First-principles data

Q: What does HSE06 give for Cs3K(SO4)Te in Pmn21?
A: The calculated bandgap is 3.3 eV.

Task: estimate the r²SCAN result for TlGa₃(BO₃)₄ in R3̄, #148.
Answer: volume 9 A^3/atom